Simulation summary

[r²SCAN+rVV10//rev-vdW-DF2] the reaction Ru(C6H6)(chd)* + O* → Ru(cyclo[CH2CHCHCHCHCH])(C6H6)* + OH* on Ru(10-15) precovered with 5.9 O per nm², 1.69 nm² cell, chd: 1,3-cyclohexadiene (remark: the same calculation in rev-vdW-DF2 missed its lab check on clean surfaces' barriers; the barrier may be far too high, as the path may not begin at the reactant's lowest pose; the layer rearranges into a higher form than its reference, and a lower one may exist; the search may have missed a lower arrangement of the layer; the clean surface's cell may differ in width; it binds differently on the clean surface): transition-state destabilisation relative to the clean surface, both energies referenced to the gas (positive = less stable) = 1.38 eV
[hybrid DFT (HSE06)] F_O in amorphous Ga-Zn oxide (Ga:Zn = 5:1), site average, EF at the conduction-band edge, referenced to ½F2 and ½O2 (remark: a learned potential made the glass; not checked against measurements): E_form, charge state +1 = 0.12 eV, E_form, charge state -1 = 0.27 eV